an independent-particle absorption spectrum with spin-orbit coupling (PBE, with HSE06's shift) gives chalcopyrite In₀.₅Ga₀.₅P (I-42d, no. 122) (gap: HSE06, wavelength: 1550, thickness: 500) a calculated optical absorption edge minus bandgap (with SOC) of 0.05 eV, a polarization anisotropy of the absorption onset with spin-orbit coupling of 0.02 eV, a linear absorption coefficient at a wavelength of 1550 nm including spin-orbit effects of 0.00 per μm, a maximum theoretical photovoltaic efficiency of a 500 nm thick absorber layer including spin-orbit coupling of 20.4 %, a SOC-included refractive index at a wavelength of 1550 nm of 3.11 and a birefringence Δn at 1550 nm including spin-orbit coupling of 0.021.
an independent-particle absorption spectrum with spin-orbit coupling (r²SCAN, with HSE06's shift) gives K1 Na1 S4 Sb2 (C2, no. 5) (gap: HSE06, wavelength: 589, thickness: 500) a calculated optical absorption edge minus bandgap (with SOC) of 0.37 eV, a SOC-included refractive index at a wavelength of 589 nm of 2.90 and a birefringence Δn at 589 nm including spin-orbit coupling of 0.764.
an independent-particle absorption spectrum with spin-orbit coupling (r²SCAN, with HSE06's shift) predicts that NaAsTe2 (P21) (gap: HSE06, wavelength: 1550, thickness: 500) has a calculated optical absorption edge minus bandgap (with SOC) of 0.20 eV, a SOC-included refractive index at a wavelength of 1550 nm of 3.67 and a birefringence Δn at 1550 nm including spin-orbit coupling of 0.467.
an independent-particle absorption spectrum with spin-orbit coupling (r²SCAN, with HSE06's shift) predicts that Br3 Lu1 Se2 W1 (P3, no. 143) (gap: HSE06, wavelength: 589, thickness: 500) has a calculated optical absorption edge minus bandgap (with SOC) of 0.00 eV, a SOC-included refractive index at a wavelength of 589 nm of 2.92 and a birefringence Δn at 589 nm including spin-orbit coupling of 0.821.
an independent-particle absorption spectrum with spin-orbit coupling (r²SCAN, with HSE06's shift) predicts that Li11Ta3O9F4 (Cm) (gap: HSE06, wavelength: 589, thickness: 500) has a calculated optical absorption edge minus bandgap (with SOC) of 0.00 eV, a SOC-included refractive index at a wavelength of 589 nm of 2.09 and a birefringence Δn at 589 nm including spin-orbit coupling of 0.410.
an independent-particle absorption spectrum with spin-orbit coupling (PBE, with HSE06's shift) gives α-BIBO (C2, no. 5) (gap: HSE06, wavelength: 589, thickness: 500) a calculated optical absorption edge minus bandgap (with SOC) of 0.33 eV, a polarization anisotropy of the absorption onset with spin-orbit coupling of 0.05 eV, a linear absorption coefficient at a wavelength of 589 nm including spin-orbit effects of 0.00 per μm, a maximum theoretical photovoltaic efficiency of a 500 nm thick absorber layer including spin-orbit coupling of 0.0 %, a SOC-included refractive index at a wavelength of 589 nm of 1.90 and a birefringence Δn at 589 nm including spin-orbit coupling of 0.165.
an independent-particle absorption spectrum with spin-orbit coupling (PBE, with HSE06's shift) predicts that Ge2 Ni1 Se4 (P2/m, no. 10) (gap: HSE06, wavelength: 1550, thickness: 500) has a calculated optical absorption edge minus bandgap (with SOC) of 0.74 eV, a polarization anisotropy of the absorption onset with spin-orbit coupling of 0.20 eV, a linear absorption coefficient at a wavelength of 1550 nm including spin-orbit effects of 0.00 per μm, a maximum theoretical photovoltaic efficiency of a 500 nm thick absorber layer including spin-orbit coupling of 12.8 %, a SOC-included refractive index at a wavelength of 1550 nm of 3.07 and a birefringence Δn at 1550 nm including spin-orbit coupling of 0.372.
an independent-particle absorption spectrum with spin-orbit coupling (r²SCAN, with HSE06's shift) predicts that Sr2AgPI2 (P63/mmc) (gap: HSE06, wavelength: 589, thickness: 500) has a calculated optical absorption edge minus bandgap (with SOC) of 0.00 eV, a SOC-included refractive index at a wavelength of 589 nm of 2.44 and a birefringence Δn at 589 nm including spin-orbit coupling of 0.136.
an independent-particle absorption spectrum with spin-orbit coupling (r²SCAN, with HSE06's shift) predicts that LiBi(CO3)2 (R-3) (gap: HSE06, wavelength: 589, thickness: 500) has a calculated optical absorption edge minus bandgap (with SOC) of 0.09 eV, a SOC-included refractive index at a wavelength of 589 nm of 2.02 and a birefringence Δn at 589 nm including spin-orbit coupling of 0.270.
an independent-particle absorption spectrum with spin-orbit coupling (PBE, with HSE06's shift) predicts that Ac1 Te2 Tl1 (R-3m, no. 166) (gap: HSE06, wavelength: 589, thickness: 500) has a calculated optical absorption edge minus bandgap (with SOC) of 0.69 eV, a polarization anisotropy of the absorption onset with spin-orbit coupling of 0.13 eV, a linear absorption coefficient at a wavelength of 589 nm including spin-orbit effects of 0.52 per μm, a maximum theoretical photovoltaic efficiency of a 500 nm thick absorber layer including spin-orbit coupling of 13.2 %, a SOC-included refractive index at a wavelength of 589 nm of 3.51 and a birefringence Δn at 589 nm including spin-orbit coupling of 0.153.
an independent-particle absorption spectrum with spin-orbit coupling (r²SCAN, with HSE06's shift) predicts that O5 Sb4 (Imm2, no. 44) (gap: HSE06, wavelength: 589, thickness: 500) has a calculated optical absorption edge minus bandgap (with SOC) of 0.09 eV, a SOC-included refractive index at a wavelength of 589 nm of 2.30 and a birefringence Δn at 589 nm including spin-orbit coupling of 0.008.
an independent-particle absorption spectrum with spin-orbit coupling (r²SCAN, with HSE06's shift) predicts that Ge3 S7 Se5 Zn6 (Cm, no. 8) (gap: HSE06, wavelength: 589, thickness: 500) has a calculated optical absorption edge minus bandgap (with SOC) of 0.00 eV, a SOC-included refractive index at a wavelength of 589 nm of 2.57 and a birefringence Δn at 589 nm including spin-orbit coupling of 0.049.
an independent-particle absorption spectrum with spin-orbit coupling (r²SCAN, with HSE06's shift) gives Al1 O4 W1 (C2/m, no. 12) (gap: HSE06, wavelength: 589, thickness: 500) a calculated optical absorption edge minus bandgap (with SOC) of 0.07 eV, a SOC-included refractive index at a wavelength of 589 nm of 2.43 and a birefringence Δn at 589 nm including spin-orbit coupling of 0.542.
an independent-particle absorption spectrum with spin-orbit coupling (PBE, with HSE06's shift) predicts that Ag1 As2 Na1 S4 (P1, no. 1) (gap: HSE06, wavelength: 589, thickness: 500) has a calculated optical absorption edge minus bandgap (with SOC) of 0.10 eV, a polarization anisotropy of the absorption onset with spin-orbit coupling of 0.30 eV, a linear absorption coefficient at a wavelength of 589 nm including spin-orbit effects of 4.22 per μm, a maximum theoretical photovoltaic efficiency of a 500 nm thick absorber layer including spin-orbit coupling of 22.2 %, a SOC-included refractive index at a wavelength of 589 nm of 3.47 and a birefringence Δn at 589 nm including spin-orbit coupling of 1.257.
an independent-particle absorption spectrum with spin-orbit coupling (r²SCAN, with HSE06's shift) predicts that Ba7Be2O6Te3 (R-3m) (gap: HSE06, wavelength: 589, thickness: 500) has a calculated optical absorption edge minus bandgap (with SOC) of 0.18 eV, a SOC-included refractive index at a wavelength of 589 nm of 2.17 and a birefringence Δn at 589 nm including spin-orbit coupling of 0.030.